* InHBr in C2/m, monoclinic, (001) facet, 8.9 Å slab: HSE03 electron affinity 2.6 eV
* Al2Ga3InN6 in C2, monoclinic, (100) facet, 9.6 Å slab: r²SCAN electron affinity 4.0 eV
* Ga2SeS in P2/m, sheet, 1 layer: rVV10 electron affinity 4.4 eV
* Au2BaGeTe4 in I222, orthorhombic, (010) facet, 4.0 Å slab: r²SCAN electron affinity 3.8 eV
* SnGeTe2, 2D form: PBEsol (remark: doubtful) electron affinity 3.3 eV
* wolframite-type ScTaO4 in P2/c, (110) surface, 7.3 Å film: HSE03 electron affinity 2.8 eV
* Be2SrPAs in I4mm, tetragonal, (100) facet, 7.4 Å slab: PBEsol (remark: doubtful: the cells may differ in a second way, such as a distortion that only some of them made, so their differences needn't come from the stated change) electron affinity 3.7 eV
* Na2PtTe2 in Cmc21, (010) surface, 11.4 Å film: BEEF-vdW electron affinity 4.1 eV